Calculations on a germanium monovacancy near the interface of GeO2 with the (001) face of germanium (4-fold Ge-coordinated site in Ge, 2.1 Å away from interface 1, EF = EV(Ge), μ from elemental Ge) with HISS (remark: one site in one model; the defect moves or rebonds away from this site; includes a wider rearrangement of the stack; not converged with the cell's size; not checked against measurements) yield a defect formation energy in charge state 0 of 1.95 eV, a defect formation energy in charge state -1 of 2.35 eV and a defect formation energy in charge state -2 of 3.09 eV. With rev-vdW-DF2, we obtain for CH3CH2O adsorbed on Mo(110) already carrying 4.5 N(CH3)2 adsorbates per square nanometre (A = 1.12 nm²) (remark: this method missed its lab check on clean surfaces; the layer rearranges into a higher form than its reference, and a lower one may exist) a ΔEf (vs. CH4(g), H2O(g), H2(g)) of 0.46 eV and a ΔΔE_ads vs. clean surface (positive = weaker binding) of 0.61 eV. Calculations on interstitial O near the interface of amorphous Al2O3 on monolayer MoS2 (0.4 Å into the monolayer MoS2 from interface 1, bonded to 1 S at charge 0, bonded to 2 Al + 1 H at charge -2, Fermi level at the VBM of monolayer MoS2, against O2 molecules) with HSE06+D3(BJ) (remark: one site in one model; includes a wider rearrangement of the stack; the defect moves or rebonds away from this site; not converged with the cell's size; not checked against measurements) yield a defect formation energy in charge state 0 of -0.44 eV. Calculations on CH2CH2OH adsorbed on Ir(111) already carrying 2.9 CH2CHCH2 adsorbates per square nanometre (A = 1.03 nm²) with r2SCAN+rVV10//rev-vdW-DF2 (remark: the same calculation in rev-vdW-DF2 missed its lab check on clean surfaces) yield a ΔEf (vs. CH4(g), H2O(g), H2(g)) of 1.56 eV and a ΔΔE_ads vs. clean surface (positive = weaker binding) of 0.45 eV. Calculations on SiH2CH3(ads) on Si-terminated t-MoSi2(112) (I precoverage = 5.6 nm⁻²) (A = 1.24 nm²) with rev-vdW-DF2 (remark: this method missed its lab check on clean surfaces; the layer rearranges into a higher form than its reference, and a lower one may exist; the search may have missed a lower arrangement of the layer) yield a ΔEf (vs. CH4(g), SiH4(g), H2(g)) of 0.27 eV and a ΔΔE_ads vs. clean surface (positive = weaker binding) of 0.90 eV. With HISS, we obtain for low-density amorphous InGaZnO4 (mass density 4.75 g/cm³) containing an O_i defect (at a site where it rests at charge 0 as a peroxide ion, with O bonded to Ga at 1.90 Å, In at 2.28 Å, and O bonded to Zn at 2.15 Å, In at 2.25 Å, In at 2.26 Å, Fermi level at the conduction band minimum, against ½O2) (remark: a learned potential made the glass; not checked against measurements, and a related check on crystals missed; one site in one model; includes a lasting rearrangement of the glass) a formation energy in charge state -2 of -2.40 eV. With optB88-vdW//rev-vdW-DF2, we obtain for CH3CH(CH2)NCCH3(ads) on CoSi2(110) with Co/Si termination (remark: the same calculation in rev-vdW-DF2 missed its lab check) a ΔEf (vs. CH4(g), NH3(g), H2(g)) of 3.42 eV. With rev-vdW-DF2, we obtain for Al(N(CH3)2)I adsorbed on Al/Cu-terminated θ-CuAl2(101) (remark: this method missed its lab check) a ΔE_form, energy zero set by solid Al and CH4, NH3, HI and H2 gases of -0.91 eV. Calculations on H_O in a-GaZnO (Ga:Zn = 5:1) (mean over sites, EF = Ec, versus ½O2 and ½H2) with HISS (remark: a learned potential made the glass; not checked against measurements; at some sites another trap is over 1 eV lower) yield a formation energy in charge state -1 of 4.25 eV. Calculations on H interstitial near the interface between HfO2 and In-terminated InAs(001) (1.3 Å into the InAs from interface 1, the upper cation-terminated (001) face of InAs against HfO2, bonded to 1 O at charge +1, bonded to 1 O at charge -1, Fermi level at the VBM of InAs, against H2 molecules) with HSE (remark: one site in one model; the H stays a proton, with its electrons on the stack's own atoms; its depth differs with its charge; not checked against measurements) yield a defect formation energy in charge state -1 of 0.67 eV. Calculations on interstitial Ga near the interface of amorphous SiO2 on amorphous InGaZnO4 (model 2) (0.9 Å into the amorphous InGaZnO4 from interface 2, bonded to 5 O at charge +3, bonded to 3 O + 1 Si at charge +1, Fermi level at the VBM of amorphous InGaZnO4, against α-Ga) with r²SCAN (remark: one site in one model; not converged with the cell's size; its depth differs with its charge; not checked against measurements) yield a defect formation energy in charge state +2 of -1.59 eV. Calculations on CH3CH2C(ads) on Ti5Si3(0001) with Si/Ti termination with optB88-vdW//rev-vdW-DF2 (remark: the same calculation in rev-vdW-DF2 missed its lab check; the program warned about an electronic state) yield a formation energy with CH4(g) and H2(g) as reference states of 1.19 eV. Calculations on adsorbed atomic H on Si-terminated NiSi2(111) precovered with 7.8 × 10¹⁴ Cl atoms/cm² (A = 1.15 nm²) with optB88-vdW//rev-vdW-DF2 (remark: the same calculation in rev-vdW-DF2 missed its lab check on clean surfaces) yield a ΔE_form, H2(g) reference of 0.17 eV and a ΔΔE_ads vs. clean surface (positive = weaker binding) of 0.47 eV. Calculations on Al-site In near the a-Al2O3/a-InGa3Zn2O8 interface (0.1 Å into the amorphous InGa3Zn2O8 from interface 1, at a site bonded to 5 O, Fermi level at the VBM of amorphous InGa3Zn2O8, against tetragonal In and fcc Al) with HSE (remark: one site in one model; a hybrid's energy for a metal is a doubtful reference; not checked against measurements) yield a defect formation energy in charge state 0 of 4.88 eV. Calculations on Al-site In near the a-Al2O3/a-InGaZn4O7 interface (1.7 Å into the amorphous Al2O3 from interface 2, at a site bonded to 5 O, Fermi level at the VBM of amorphous InGaZn4O7, against tetragonal In and fcc Al) with HSE (remark: one site in one model; a hybrid's energy for a metal is a doubtful reference; not checked against measurements) yield a defect formation energy in charge state 0 of 4.24 eV. Calculations on Al(CH3CH(CH2)CH3)F(ads) on Ni2Al3(10-11) (Al-terminated) with RPBE//rev-vdW-DF2 (remark: the same calculation in rev-vdW-DF2 missed its lab check) yield a ΔE_form (ref. Al(s), CH4(g), HF(g), H2(g)) of 1.18 eV. With HISS, we obtain for substitutional F at the O site in a-InGaZnO with In:Ga:Zn = 10:1:1 (in place of an O atom that was bonded to Ga at 1.86 and 1.87 Å and Zn at 1.97 Å, Fermi level at the bottom of the conduction band, with 1/2 F2 and 1/2 O2 as references) (remark: a learned potential made the glass; not checked against measurements; one site in one model; includes a lasting rearrangement of the glass) a formation energy in charge state +1 of -1.62 eV. With HISS, we obtain for interstitial B near the interface of SiO2 on Si3N4 (1.1 Å into the amorphous Si3N4 from interface 2, bonded to 1 N + 2 O at charge +3, bonded to 1 N + 1 O + 1 Si at charge -1, Fermi level at the VBM of amorphous Si3N4, against α-rhombohedral B) (remark: one site in one model; not checked against measurements) a defect formation energy in charge state +1 of -0.15 eV. Calculations on CH2CHC on the (001) face of Al/Cu-terminated η2-CuAl in the b < c < a setting with optB88-vdW//rev-vdW-DF2 (remark: the same calculation in rev-vdW-DF2 missed its lab check) yield a formation energy with CH4(g) and H2(g) as reference states of 3.57 eV. With HISS, we obtain for Ga-vacancy defect near the interface of a pseudomorphically strained In0.5Ga0.5As epilayer on InP(001) (2.3 Å into the In0.5Ga0.5As from interface 1, at a site bonded to 4 As, Fermi level at the VBM of In0.5Ga0.5As, against α-Ga) (remark: one site in one model; the defect moves or rebonds away from this site; a hybrid's energy for a metal is a doubtful reference; not checked against measurements) a defect formation energy in charge state +3 of 3.05 eV and a defect formation energy in charge state +2 of 3.44 eV. With r2SCAN+rVV10//rev-vdW-DF2, we obtain for Rh(CH2CHCH2)(CH2CHCH)/Rh(100) (remark: the same calculation in rev-vdW-DF2 missed its lab check) a reaction energy of formation from solid rhodium, gaseous CH4 and gaseous H2 of 4.56 eV. With rev-vdW-DF2, we obtain for SiH3* on CH3-precovered Ni-terminated δ-Ni2Si(100) (cell axes ordered b < a < c, 7.6 CH3 per nm²) (A = 1.05 nm²) (remark: this method missed its lab check on clean surfaces; the search may have missed a lower arrangement of the layer) a formation energy with SiH4(g) and H2(g) as reference states of -0.22 eV and a ΔΔE_ads vs. clean surface (positive = weaker binding) of 1.65 eV. Calculations on SiN(CH3)2 adsorbed on Ru/Si-terminated CsCl-type RuSi(110) precovered with 14.4 Si per nm² (0.97 nm² cell) with RPBE//rev-vdW-DF2 (remark: the same calculation in rev-vdW-DF2 missed its lab check on clean surfaces; the surface itself rearranges) yield a formation energy with CH4(g), NH3(g), SiH4(g) and H2(g) as reference species of 2.27 eV and a ΔΔE_ads vs. clean surface (positive = weaker binding) of 0.87 eV. With r2SCAN+rVV10//rev-vdW-DF2, we obtain for Ni(C2H4)Cl/Ni(111) (remark: the same calculation in rev-vdW-DF2 missed its lab check) a ΔE_form (ref. Ni(s), CH4(g), HCl(g), H2(g)) of 0.60 eV. Calculations on [CH3][N]1[SiH2]2[N]([CH3])[C]12[CH3] adsorbed on Ni/Si-terminated NiSi(010) (axes b < a < c) with r2SCAN+rVV10//rev-vdW-DF2 (remark: the same calculation in rev-vdW-DF2 missed its lab check; a bond is so stretched that an adsorbate may be little more than its pieces; some starts fell apart, so it may be short-lived) yield a formation energy with CH4(g), NH3(g), SiH4(g) and H2(g) as reference species of 2.34 eV. Calculations on interstitial hydrogen near the interface between amorphous HfO2 and monolayer WS2 (0.4 Å into the monolayer WS2 from interface 1, bonded to 1 O at charge +1, bonded to 1 Hf at charge -1, Fermi level at the VBM of monolayer WS2, against H2 molecules) with HISS (remark: one site in one model; its depth differs with its charge; not checked against measurements) yield a defect formation energy in charge state -1 of 2.62 eV. With HSE, we obtain for Ge on Hf's site near the interface of amorphous HfO2 on amorphous InGaZn4O7 (1.1 Å into the amorphous HfO2 from interface 1, at a site bonded to 5 O, Fermi level at the VBM of amorphous InGaZn4O7, against Ge and hcp Hf) (remark: one site in one model; includes a wider rearrangement of the stack; a hybrid's energy for a metal is a doubtful reference; not checked against measurements) a defect formation energy in charge state +2 of 2.76 eV and a defect formation energy in charge state 0 of 5.15 eV. With optB88-vdW//rev-vdW-DF2, we obtain for cyclo-C(O)CCH2CH2CHCCH2CH2_ads at the Pt(111) surface (remark: the same calculation in rev-vdW-DF2 missed its lab check) a ΔEf (vs. H2O(g), CH4(g), H2(g)) of 7.72 eV. Calculations on the H interstitial near the interfaces of a HfO2/SiO2/Si(110) gate stack (1.2 Å into the Si from interface 1, the upper (110) face of Si against SiO2, bonded to 1 O at charge +1, bonded to 1 Si at charge -1, Fermi level at the VBM of Si, against H2 molecules) with HISS (remark: one site in one model; its depth differs with its charge; not checked against measurements) yield a defect formation energy in charge state +1 of -0.15 eV and a defect formation energy in charge state -1 of 2.34 eV. With r²SCAN, we obtain for O vacancy near the amorphous Y2O3/amorphous SiO2 interface (4.3 Å inside amorphous Y2O3 from interface 1, site with 3 bonds to Y, EF set at EV of amorphous Y2O3, exchange with O2 molecules) (remark: one site in one model; not checked against measurements) a defect formation energy in charge state +1 of 3.01 eV and a defect formation energy in charge state 0 of 6.65 eV. With optB88-vdW//rev-vdW-DF2, we obtain for CH3CH2O on MeCp-covered Ru(0001) (MeCp coverage 1.9 nm⁻²) (A = 1.59 nm²) (remark: the same calculation in rev-vdW-DF2 missed its lab check on clean surfaces) a ΔEf (vs. CH4(g), H2O(g), H2(g)) of 0.67 eV. With HSE, we obtain for amorphous indium gallium zinc oxide (In:Ga:Zn = 2:1:3 in atomic ratio) with interstitial oxygen (at a site where it rests at charge 0 as a peroxide ion, with O bonded to Zn at 2.01 Å, Ga at 2.13 Å, Zn at 2.39 Å, and O bonded to Zn at 1.98 Å, Zn at 2.09 Å, In at 2.50 Å, Fermi level at the conduction band minimum, against ½O2) (remark: a learned potential made the glass; not checked against measurements, and a related check on crystals missed; a single hole may be bound too weakly; one site in one model) a formation energy in charge state -1 of 0.52 eV.